Computed values

Q: What does LDA give for CrB-type YSi (ε_[010] = -4.5%, uniaxial)?
A: The computed band gap is 0.0 eV.
In experiments on unstrained YSi (Cmcm), the band gap is 0 eV (metallic, no gap).

Q: What does PET-OMAD-S (machine-learned potential) give for La2 Pt1 Si3 (Imm2, #44)?
A: The volume is 21 Å³/atom.

Q: What does MACE-MPA-0 (machine-learned potential) give for Al5 Co1 La1 (P4/mmm, #123) (at 3 gigapascals)?
A: The volume is 18 Å³/atom.

Task: estimate the HSE06 result for Pb1 Pd5 (R32, #155).
Answer: volume 16 Å³/atom